formula	symmetry	case	method	highest spin moment of any atom [μB]
C₁₀H₂₄N₂NiO₆	C2	under 4 GPa pressure	optB86b-vdW+U	1.789